a-SiO$_{2}$, surface OH number density = 4.1 per nm², etch step (*O)2SiF2 + H2O(g) → (*O)SiF2(OH) + *OH (H2O breaking the Si-O back bond), at a site where one Si atom starts bonded to F at 1.58, F at 1.58, O at 1.59, O at 1.61 Å, 1.45 nm² cell | r2SCAN+rVV10 (remark: one patch of a glass that a learned potential made; one site of one small amorphous model; the reference surface relaxed to a lower form; the surface is metastable, as it has a lower form) | new silicon–oxygen bond length in the product: 1.60 angstrom | new oxygen–hydrogen bond length in the product: 0.96 angstrom